Relaxed structures from a DFT study of RuCpEt(CO)2 adsorbed on hydroxylated monoclinic ZrO2(-111), with 4.5 bridging OH per nm²

They can include metastable forms and reference structures, such as a clean host or a free molecule. Learned potentials proposed many of the starting structures, and made any amorphous part.

A slab (C9H22O80RuZr36), relaxed in r2SCAN+rVV10 with the first 45 atoms held:
148
Lattice="11.9703 0 0 -4.9808 11.1149 0 0 0 31" pbc="T T F"
H 0.136 2.003 5.001
H 6.455 5.707 5.001
H 0.808 9.414 5
H 7.439 2.711 5.131
H 1.79 6.416 5.131
H -3.862 10.115 5.135
O -0.314 2.757 5.399
O 6.005 6.461 5.4
O 0.357 10.167 5.4
O 7.946 3.331 5.665
O 2.297 7.037 5.664
O -3.355 10.739 5.665
O 10.665 0.424 6.316
O 5.014 4.129 6.315
O -0.636 7.834 6.316
O 4.149 0.677 6.63
O 8.146 0.699 6.563
Zr 9.684 2.355 6.648
O -1.501 4.382 6.631
O 2.496 4.404 6.561
Zr 4.033 6.059 6.648
O -3.155 8.109 6.562
O 4.819 8.087 6.63
Zr -1.617 9.764 6.647
Zr 3.741 2.632 7.046
Zr -1.91 6.337 7.046
Zr 4.411 10.042 7.046
Zr 6.226 0.108 7.101
Zr 0.575 3.813 7.1
Zr 6.894 7.518 7.101
O 1.75 2.014 7.175
O 8.07 5.719 7.178
O 2.42 9.424 7.178
Zr 0.501 0.4 7.405
Zr 6.821 4.106 7.405
Zr 1.17 7.811 7.405
O 5.89 2.14 7.743
O 0.24 5.845 7.743
O 6.559 9.55 7.743
O -0.659 2.231 8.026
O 5.661 5.936 8.027
O 0.011 9.641 8.027
O 8.57 3.07 8.241
O 2.919 6.775 8.241
O -2.731 10.48 8.24
O 3.799 3.013 8.988
O -1.853 6.723 8.983
O 4.465 10.421 8.992
O 6.688 0.195 9.32
O 1.033 3.897 9.312
O 7.352 7.61 9.32
O 0.243 0.316 9.544
O 6.559 4.017 9.548
O 0.912 7.726 9.546
Zr 5.565 2.03 9.848
Zr -0.09 5.734 9.839
Zr 6.228 9.445 9.847
O 4.247 0.465 10.008
O -1.407 4.167 10.007
O 4.917 7.875 10.02
Zr -0.286 2.34 10.164
Zr 6.034 6.048 10.18
Zr 0.39 9.749 10.169
Zr 8.615 3.552 10.262
Zr 2.969 7.262 10.267
Zr -2.678 10.967 10.258
O 9.741 1.726 10.414
O 4.092 5.43 10.421
O -1.558 9.136 10.421
Zr 8.426 0.161 10.596
Zr 2.776 3.864 10.578
Zr -2.879 7.571 10.578
O 1.78 1.875 10.88
O 8.093 5.58 10.875
O 2.452 9.284 10.888
O 7.302 1.989 11.122
O 1.651 5.696 11.098
O -4 9.412 11.116
O 4.539 2.883 11.442
O -1.124 6.574 11.429
O 5.222 10.307 11.45
O -0.221 2.835 12.188
O 6.083 6.528 12.216
O 0.445 10.254 12.188
O 8.993 3.652 12.393
O 3.357 7.355 12.406
O -2.309 11.074 12.395
O 8.1 0.048 12.703
O 2.451 3.76 12.686
O -3.207 7.46 12.677
Zr 1.53 1.785 13.008
Zr 7.849 5.481 13.012
Zr 2.197 9.181 13.023
O 0.922 7.587 13.187
O 0.278 0.19 13.303
O 6.593 3.866 13.263
Zr 2.104 5.792 13.313
Zr -3.533 9.496 13.321
Zr 7.766 2.074 13.358
Zr 4.601 3.264 13.382
Zr -1.057 6.971 13.361
Zr 5.275 10.667 13.395
O 9.855 1.521 13.807
Zr -1.357 3.55 13.771
O 4.182 5.221 13.848
Zr 4.969 7.229 13.841
O -1.475 8.922 13.799
Zr -0.672 10.953 13.779
O 5.831 1.486 13.861
O 0.188 5.203 13.865
O 6.523 8.903 13.865
O 3.319 1.767 14.116
O -2.324 5.474 14.106
O 3.991 9.165 14.109
O 6.758 6.222 14.739
O 1.033 9.935 14.749
O 0.415 2.614 14.768
O 8.684 3.173 15.036
O 2.876 6.837 15.021
O -2.624 10.563 15.045
H 0.922 3.337 15.156
H 7.233 6.815 15.328
H 1.555 10.555 15.273
H 1.945 0.259 15.365
H 8.234 3.945 15.4
H 2.395 7.577 15.408
O 7.954 0.468 16.066
O 5.184 7.816 16.387
H 0.023 1.488 16.542
C 8.84 0.042 16.675
C 5.173 8.863 16.884
H -3.822 10.229 17.074
C -0.084 0.92 17.459
Ru 5.232 10.498 17.712
C -4.473 10.78 17.739
H 3.062 9.062 18.542
C 11.097 1.294 18.597
H 10.521 2.201 18.697
H 7.203 0.28 18.855
C 7.077 10.367 19.045
C 3.685 9.797 19.052
C 11.22 0.272 19.571
H 7.369 9.46 19.551
C 2.817 10.903 19.627
H 4.227 9.269 19.84
H 8.383 0.564 20.126
H 2.116 10.498 20.367
H 10.729 0.249 20.531

A slab (C9H22O80RuZr36), relaxed in r2SCAN+rVV10 with the first 45 atoms held:
148
Lattice="11.9703 0 0 -4.9808 11.1149 0 0 0 31" pbc="T T F"
H 0.136 2.003 5.001
H 6.455 5.707 5.001
H 0.808 9.414 5
H 7.439 2.711 5.131
H 1.79 6.416 5.131
H -3.862 10.115 5.135
O -0.314 2.757 5.399
O 6.005 6.461 5.4
O 0.357 10.167 5.4
O 7.946 3.331 5.665
O 2.297 7.037 5.664
O -3.355 10.739 5.665
O 10.665 0.424 6.316
O 5.014 4.129 6.315
O -0.636 7.834 6.316
O 4.149 0.677 6.63
O 8.146 0.699 6.563
Zr 9.684 2.355 6.648
O -1.501 4.382 6.631
O 2.496 4.404 6.561
Zr 4.033 6.059 6.648
O -3.155 8.109 6.562
O 4.819 8.087 6.63
Zr -1.617 9.764 6.647
Zr 3.741 2.632 7.046
Zr -1.91 6.337 7.046
Zr 4.411 10.042 7.046
Zr 6.226 0.108 7.101
Zr 0.575 3.813 7.1
Zr 6.894 7.518 7.101
O 1.75 2.014 7.175
O 8.07 5.719 7.178
O 2.42 9.424 7.178
Zr 0.501 0.4 7.405
Zr 6.821 4.106 7.405
Zr 1.17 7.811 7.405
O 5.89 2.14 7.743
O 0.24 5.845 7.743
O 6.559 9.55 7.743
O -0.659 2.231 8.026
O 5.661 5.936 8.027
O 0.011 9.641 8.027
O 8.57 3.07 8.241
O 2.919 6.775 8.241
O -2.731 10.48 8.24
O 3.799 3.011 8.988
O -1.851 6.723 8.984
O 4.466 10.425 8.993
O 6.691 0.196 9.324
O 1.037 3.899 9.314
O 7.35 7.61 9.317
O 0.242 0.317 9.546
O 6.561 4.018 9.546
O 0.912 7.726 9.546
Zr 5.567 2.029 9.845
Zr -0.087 5.734 9.842
Zr 6.222 9.447 9.856
O 4.249 0.464 10.008
O -1.405 4.17 10.002
O 4.912 7.874 10.013
Zr -0.282 2.34 10.168
Zr 6.036 6.047 10.167
Zr 0.39 9.752 10.171
Zr 8.621 3.558 10.258
Zr 2.968 7.26 10.263
Zr -2.679 10.968 10.258
O 9.744 1.728 10.42
O 4.091 5.43 10.418
O -1.555 9.136 10.422
Zr 8.437 0.155 10.604
Zr 2.776 3.863 10.582
Zr -2.877 7.571 10.574
O 1.781 1.875 10.882
O 8.095 5.586 10.871
O 2.446 9.283 10.893
O 7.307 1.994 11.12
O 1.649 5.697 11.107
O -3.995 9.407 11.105
O 4.544 2.881 11.442
O -1.115 6.58 11.435
O 5.207 10.289 11.464
O -0.214 2.856 12.187
O 6.089 6.534 12.193
O 0.439 10.247 12.2
O 8.993 3.683 12.388
O 3.345 7.355 12.398
O -2.296 11.071 12.392
O 8.087 0.042 12.713
O 2.453 3.756 12.689
O -3.2 7.461 12.679
Zr 1.526 1.782 13.017
Zr 7.85 5.489 13.01
Zr 2.2 9.185 13.028
O 0.267 0.179 13.218
O 0.929 7.591 13.234
Zr 7.766 2.092 13.319
O 6.591 3.886 13.266
Zr 2.106 5.786 13.325
Zr -3.544 9.497 13.306
Zr 4.602 3.261 13.38
Zr -1.052 6.97 13.37
Zr 5.271 10.681 13.43
O 9.836 1.546 13.729
Zr -1.35 3.551 13.776
O 4.19 5.22 13.821
Zr 4.965 7.236 13.787
O -1.476 8.924 13.832
O 6.527 8.877 13.842
Zr -0.68 10.953 13.782
O 5.841 1.493 13.873
O 0.187 5.204 13.866
O 3.323 1.764 14.116
O -2.328 5.479 14.121
O 3.994 9.152 14.117
O 0.39 2.562 14.754
O 6.74 6.264 14.754
O 1.059 9.97 14.772
O 8.665 3.137 15.028
O 2.938 6.827 15.03
O -2.689 10.567 15.033
H 7.218 6.977 15.192
H 0.899 3.186 15.282
H 1.574 10.615 15.268
H 1.825 0.216 15.391
H 8.215 3.897 15.414
H 2.474 7.575 15.424
O 5.852 10.917 15.881
H -3.033 7.89 16.014
H 5.45 7.207 16.481
C 6.26 10.162 16.665
H 4.304 8.462 16.95
C -3.269 7.966 17.065
C 5.089 7.803 17.323
H 7.598 6.085 17.515
H -2.334 9.925 17.568
C 8.038 7.006 17.869
C -2.862 9.049 17.908
Ru 6.808 8.959 17.93
H 3.724 6.275 17.975
C 4.539 6.878 18.391
H 5.297 6.189 18.77
H 4.142 7.431 19.245
C 8.007 7.49 19.203
C -3.286 8.755 19.222
C 5.697 9.781 19.159
O 5.019 10.292 19.936
H 7.58 6.984 20.054
H -3.132 9.374 20.093
